Simulation summary

formula, space group, case, theory, theoretical band gap [eV]
tetragonal K2ZnF4, "I4/mmm, No. 139", -, r²SCAN+rVV10, 5.04
Pb(BF4)2, P-3m1, -, hybrid DFT (HSE06), 7.54
monoclinic Ca2AlCl7, "C2, No. 5", -, DD-r²SCANH, 8.32
CuBe2B, Fm-3m, -, r²SCANh, 0.00
rhombohedral CeMoN3, "R-3c, No. 167", -, DFT (r2SCAN), 0.00
La2MgHfO6, P21/c, -, DFT (r2SCAN), 4.99
triclinic Cu2Mn5O12, "P-1, No. 2", -, DFT (PBE), 0.28
triclinic AgMg2F7, "P-1, No. 2", -, hybrid DFT (HSE06), 3.50
Fe2RuAl6, C222, -, hybrid DFT (HSE06), 0.00
tetragonal YOCl, -, start: r²SCAN, GW (G₀W₀@r²SCAN), 7.29
cubic MoF3, "Im-3, No. 204", -, DFT (r2SCAN), 2.09
tetragonal Mn4SnSe2, "I4/mmm, No. 139", -, hybrid DFT (HSE06), 1.20